PET-MAD-S 1.6 (machine-learned potential) gives AlTa2TiC2 (space group P3m1) a formation energy from the elements of -0.78 eV per atom.
DFT-r2SCAN gives Nb4Ag2O11 (space group R3c) a formation energy from the elements of -2.47 eV per atom.
DFT-r2SCAN predicts that Ba2SrHf2TiO9 (space group Cmmm) has a formation energy from the elements of -3.64 eV per atom.
DFT-r2SCAN predicts that IrCaS3 (space group Cmcm) (remark: doubtful: it includes the strain energy of another functional's geometry) has a formation energy from the elements of -1.08 eV per atom.
rSCAN gives Zr3Si3N8 (space group R-3m) (remark: doubtful: it includes the strain energy of another functional's geometry) a formation energy from the elements of -1.14 eV per atom.
DFT (LDA) gives Mo3S4Se2 (space group Cm) (remark: doubtful: it includes the strain energy of another functional's geometry) a formation energy from the elements of -0.96 eV per atom.
DFT (LDA) predicts that BiSbAsPO8 (space group Pm) (remark: doubtful: it includes the strain energy of another functional's geometry) has a formation energy from the elements of -1.92 eV per atom.
DFT-r2SCAN gives NiIrCoRuSi8 (space group Pmm2) a formation energy from the elements of -0.40 eV per atom.
DFT-PBE predicts that Rh4Ru3 (space group C2/m) has a formation energy from the elements of 0.02 eV per atom.
PET-MAD-S 1.6 (machine-learned potential) gives SnScSbTe4 (space group R3m) (remark: doubtful: it includes the strain energy of another functional's geometry) a formation energy from the elements of -0.63 eV per atom.
DFT-r2SCAN predicts that NbTaO5 (space group C2/m) has a formation energy from the elements of -2.97 eV per atom.
PET-OMAD-S (machine-learned potential) gives Sn2Cu3Ag3 (space group Pm) a formation energy from the elements of 0.01 eV per atom.
r2SCAN+D3(BJ)-ATM gives RbO3Br (space group R3m) a formation energy from the elements of -0.77 eV per atom. Measurements on RbO3Br (R3m) find a formation enthalpy of -367.27 kJ/mol (298 K).
PBE+D3(BJ) predicts that a 2D sheet of ZrHf2S6 (space group C2/m) (1L nanosheet) has a formation energy from the elements of -1.59 eV per atom.
DFT-PBE predicts that Ba2AgLiF6 (space group Fm-3m) has a formation energy from the elements of -2.96 eV per atom.
DFT-PBEsol gives Cd2ZnMg3Te6 (space group P31m) a formation energy from the elements of -0.60 eV per atom.
SevenNet-l3i5 (machine-learned potential) predicts that Y2AsPO8 (space group I-4m2) has a formation energy from the elements of -2.69 eV per atom.
MACE-MPA-0 (machine-learned potential) predicts that scheelite-type AgTcO4 (space group I41/a) has a formation energy from the elements of -1.23 eV per atom.
DFT-PBE gives ordered Hf0.5Ti0.5C (space group C2/m) (remark: doubtful: it includes the strain energy of another functional's geometry) a formation energy from the elements of -0.89 eV per atom.
DFT-PBEsol predicts that TiGeSi (space group C2/c) (remark: doubtful: it includes the strain energy of another functional's geometry) has a formation energy from the elements of -0.57 eV per atom.
DFT-PBE gives a 2D sheet of TiHf2Se6 (space group R-3) (1L nanosheet) (remark: doubtful: it includes the strain energy of another functional's geometry) a formation energy from the elements of -1.27 eV per atom.
PBE+D3(BJ) gives CoSO (space group P3m1) a formation energy from the elements of -0.53 eV per atom.
PET-MAD-S 1.6+D3(BJ) (machine-learned potential) gives Cd4Zn2Te3S3 (space group C2) a formation energy from the elements of -0.69 eV per atom.
r2SCAN+D3(BJ) predicts that a 2D sheet of tolbachite (CuCl2) (1L nanosheet) has a formation energy from the elements of -0.71 eV per atom.
PET-OMAD-S (machine-learned potential) gives RuTiSi (space group Pnma) a formation energy from the elements of -0.85 eV per atom.
LAK gives CaBaH4Ge2O8 (space group I-4) (remark: doubtful: it includes the strain energy of another functional's geometry) a formation energy from the elements of -1.97 eV per atom.
DFT-PBE gives CuZn4Sr (space group Cmmm) (remark: doubtful: it includes the strain energy of another functional's geometry) a formation energy from the elements of -0.18 eV per atom.
MACE-MPA-0 (machine-learned potential) gives Si3GeSn2 (space group Imm2) a formation energy from the elements of 0.12 eV per atom.
revPBE+D3 gives GaAl3C2O2 (space group Pm) (remark: doubtful: it includes the strain energy of another functional's geometry) a formation energy from the elements of -0.89 eV per atom.
DFT-r2SCAN gives ordered Ta0.5Nb1.5O5 (space group Pm) a formation energy from the elements of -2.89 eV per atom.
PBE+D3(BJ) predicts that wurtzite GaP (remark: doubtful: it includes the strain energy of another functional's geometry) has a formation energy from the elements of -0.43 eV per atom. Experiment gives GaP (sphalerite, F-43m) a formation enthalpy of -24.9 kcal/mol (298 K, from cell with black phosphorus, emf).
LAK predicts that SiGe3C2O2S2 (space group P1) (remark: doubtful: it includes the strain energy of another functional's geometry) has a formation energy from the elements of -0.44 eV per atom.